LuSc₂Ir₂Ga₃ (P3m1) by GGA-PBE → density 9.57 g cm⁻³, E_hull (compound itself excluded from the hull) 36 meV/atom, atomization energy per atom 5.14 eV atom⁻¹, density of states at the Fermi energy 0.26 per eV per atom
TlBiCu₂O₄ (Imm2) by r²SCAN → density 8.89 g cm⁻³, E_hull (compound itself excluded from the hull) 51 meV/atom, atomization energy per atom 3.81 eV atom⁻¹
HfTiAs (Pnma) by r²SCAN → density 9.64 g cm⁻³, atomization energy per atom 5.63 eV atom⁻¹, density of states at the Fermi energy 0.694 per eV per atom
Li2ZnIn2S5 (P-1) by r²SCAN → density 4.28 g cm⁻³, E_hull (compound itself excluded from the hull) 109 meV/atom, atomization energy per atom 3.41 eV atom⁻¹
Pd₃Pb₂S₂ (R-3m) by r²SCAN → density 9.08 g cm⁻³, E_hull (compound itself excluded from the hull) 9 meV/atom, density of states at the Fermi energy 0.26 per eV per atom [observed: Pd3Pb2S2 (laflammeite, monoclinic): density 9.41 g/cm³ (natural mineral, calculated from X-ray cell)]
cubic perovskite KUO₃ by GGA-PBE → density 6.65 g cm⁻³, E_hull (compound itself excluded from the hull) -65 meV/atom, atomization energy per atom 6.20 eV atom⁻¹
Fe₃Co₄Ga (Im-3m) by GGA-PBE → density 8.42 g cm⁻³, E_hull (compound itself excluded from the hull) 23 meV/atom, atomization energy per atom 4.80 eV atom⁻¹, density of states at the Fermi energy 0.44 per eV per atom
monoclinic As₂Te₃ by GGA-PBE → density 5.73 g cm⁻³, E_hull (compound itself excluded from the hull) -15 meV/atom, atomization energy per atom 2.65 eV atom⁻¹ [observed: density 6.25 g/cm³ (monoclinic), cohesive energy 2.64 eV per atom (heats of formation)]
CsSb₂F₇ (C2/c) by r²SCAN → density 4.62 g cm⁻³, E_hull (compound itself excluded from the hull) -9 meV/atom, atomization energy per atom 3.85 eV atom⁻¹
UPd₂Ga₃ (P6/mmm) by r²SCAN → density 10.37 g cm⁻³, E_hull (compound itself excluded from the hull) -15 meV/atom, atomization energy per atom 4.30 eV atom⁻¹, density of states at the Fermi energy 0.41 per eV per atom
Zr2RuCu (Fm-3m) by r²SCAN → density 8.29 g cm⁻³, E_hull (compound itself excluded from the hull) 67 meV/atom, atomization energy per atom 5.77 eV atom⁻¹, density of states at the Fermi energy 0.68 per eV per atom
Cs₄BSe₂I₃ (P2/m) by r²SCAN → density 3.96 g cm⁻³, E_hull (compound itself excluded from the hull) 45 meV/atom, atomization energy per atom 3.12 eV atom⁻¹
LaTcN₃ (C2/c) by r²SCAN → density 5.74 g cm⁻³, E_hull (compound itself excluded from the hull) 65 meV/atom, atomization energy per atom 5.69 eV atom⁻¹, density of states at the Fermi energy 0.24 per eV per atom
Mn₆Ir₂N (P4/mmm) by r²SCAN → density 10.44 g cm⁻³, E_hull (compound itself excluded from the hull) 17 meV/atom, atomization energy per atom 4.69 eV atom⁻¹, density of states at the Fermi energy 0.45 per eV per atom
HfRuSi (P-62m) by r²SCAN → density 10.98 g cm⁻³, E_hull (compound itself excluded from the hull) 12 meV/atom, atomization energy per atom 6.76 eV atom⁻¹, density of states at the Fermi energy 0.38 per eV per atom
ScCu2Si2 (I4/mmm) by r²SCAN → density 5.23 g cm⁻³, E_hull (compound itself excluded from the hull) -37 meV/atom, atomization energy per atom 4.76 eV atom⁻¹, density of states at the Fermi energy 0.20 per eV per atom